Calculated properties

r²SCAN run on Ba2Au3Sn4As [P-4m2] finished: E_f = -0.61 eV atom⁻¹
HSE06 run on MgTlAlTe4 [I-4, tetragonal] finished: E_f = -0.55 eV atom⁻¹
r²SCAN run on PbHgSeTe [P4mm, tetragonal] finished: E_f = -0.29 eV atom⁻¹
LDA run on TaMoSSe3 [P3m1, trigonal] (remark: doubtful: it includes the strain energy of another functional's geometry) finished: E_f = -0.74 eV atom⁻¹
SCAN run on V4C2GaSn [P-6m2, hexagonal] (remark: doubtful: it includes the strain energy of another functional's geometry) finished: E_f = -0.47 eV atom⁻¹
HSE06 run on tin sesquiselenide [R-3m, rhombohedral] (remark: doubtful: it includes the strain energy of another functional's geometry) finished: E_f = -0.33 eV atom⁻¹
HSE06 run on Ca2CdO3 [P-3m1, trigonal] finished: E_f = -2.39 eV atom⁻¹
r2SCAN-L run on MoTi2SnS8 [P3m1, trigonal] (remark: doubtful: it includes the strain energy of another functional's geometry) finished: E_f = -1.00 eV atom⁻¹